formula & system & method & remark & quadrupole interaction constant C_Q of the ⁷¹Ga nucleus [MHz] & EFG asymmetry parameter η \\
\hline
low-density a-InGaZnO4 (ρ = 5.24 g/cm³) & Ga atom (bonded to 4 O; 3.35 Å from the defect) at interstitial H (charge -1; as H on metal; nearest metals Zn at 1.7 Å, Zn at 1.8 Å, Ga at 3.3 Å, In at 3.5 Å and In at 3.6 Å) & r2SCAN meta-GGA & such values missed their lab check; a learned potential made the glass; usually not the lowest form at this charge; includes a lasting rearrangement of the glass; the sign means little, as η is near 1 & 14.4 & 0.95 \\